KSmB12 (Fm-3m) / r2SCAN meta-GGA / polarization-dependent reflectance difference (633 nm) 0 points / mean imaginary relative permittivity ε″ due to interband transitions in the 800–2500 nm range 0.1 / mean absorption cross section per unit volume of a small sphere in water at wavelengths from 700 to 1350 nm 0.34 μm² per μm³ / mean absorption cross section per unit volume of a small sphere in water at wavelengths from 400 to 700 nm 5.6 μm² per μm³